Calculated properties

Within RPBE//r2SCAN+rVV10, the reaction H2O(g) → O(surface) + H2(g) on initially bare GaAs(110), after adsorbing 8.9 O per nm² (1.35 nm² cell) (remark: r2SCAN+rVV10 missed its lab check on metals; a rebuilt layer, which a real surface needn't reach) is found to have a mean reaction energy (from zero up to this coverage) of 0.25 eV.
the reaction Al(N(CH3)2)3* → Al(N(CH3)2)2* + N(CH3)2* on Al/Ni-terminated NiAl(110) precovered with 21.9 Ni per nm² (surface cell area 1.64 nm²) was studied in rev-vdW-DF2 (remark: the program warned about an electronic state), where its Al-N distance in the transition state (breaking bond) equals 2.94 Å, its magnitude of the transition state's imaginary frequency (rigid slab) equals 100 cm-1, its net Bader charge on the adsorbate in the transition state equals 0.55 e and its zero-point correction to the forward barrier equals -0.06 eV.